DFT results

CdIr9Mg2 (Imm2)
functional: DFT-HSE06
formation energy from the elements: -0.15 eV atom⁻¹

SrCa2PbTeSe3 (Pm)
functional: r²SCAN-L
formation energy from the elements: -1.73 eV atom⁻¹